At the r2SCAN level, tetragonal BaLaCo2O6 (space group P4/mmm) (FM state) shows a DOS near EF (about ±0.2 eV) of 0.524 states/eV per atom and a spin polarization near EF of -61.73 %.
According to r2SCAN, 2H-gold has a DOS near EF (about ±0.2 eV) of 0.285 states/eV per atom and a mean carrier speed at the Fermi energy of 13.68 10⁵ m/s.
According to WC, tetragonal bismuth antimonide (BiSb) (space group P4/mmm) (starting from the Pm structure) has a DOS near EF (about ±0.2 eV) of 0.579 states/eV per atom.
At the PBE level, full-Heusler CrCo2Al (+1.5% (111) biaxial strain) shows a DOS near EF (about ±0.2 eV) of 0.940 states/eV per atom, a mean carrier speed at the Fermi energy of 1.312 10⁵ m/s, a spin polarization near EF of 99.29 % and a largest atomic spin magnetic moment of 1.476 μ_B.
At the r2SCAN level, tetragonal BaNi2GeIn (space group I4mm) shows a DOS near EF (about ±0.2 eV) of 0.542 states/eV per atom.
At the LDA level, SbGe2BiSe5 (space group P3m1) shows a DOS near EF (about ±0.2 eV) of 0.130 states/eV per atom.
According to rSCAN, orthorhombic InAgO (space group Cmme) (under 9 GPa) has a DOS near EF (about ±0.2 eV) of 0.105 states/eV per atom.
According to PBE, monoclinic CoCuGeSi (space group Pm) (uniaxial strain ε = -1.6% along [010]) has a DOS near EF (about ±0.2 eV) of 0.357 states/eV per atom, an energy difference ΔE with respect to the unstrained lattice of 0.802 meV atom⁻¹ and a uniaxial stress (tension positive) of -0.806 GPa.
At the r2SCAN level, tetragonal Cu3In4 (space group I4/mmm) (+1.5% (100) biaxial strain) shows a DOS near EF (about ±0.2 eV) of 0.354 states/eV per atom, an energy difference ΔE with respect to the unstrained lattice of 2.137 meV atom⁻¹ and an average in-plane stress (σxx + σyy)/2 (tensile > 0) of 1.104 GPa.
At the AM05 level, A15 trivanadium silicide (-2% (111) biaxial strain) shows a DOS near EF (about ±0.2 eV) of 1.355 states/eV per atom, an energy difference ΔE with respect to the unstrained lattice of 9.268 meV atom⁻¹ and an average in-plane stress (σxx + σyy)/2 (tensile > 0) of -6.740 GPa.
According to r2SCAN, orthorhombic PtNiSi2 (space group Pmn2_1) (-1.6% (100) biaxial strain) has a DOS near EF (about ±0.2 eV) of 0.248 states/eV per atom.
At the PBE level, MnFePd6 (space group Fm-3m) (+1.5% biaxial strain in the (001) plane) shows a DOS near EF (about ±0.2 eV) of 0.762 states/eV per atom and a largest atomic spin magnetic moment of 3.768 μ_B.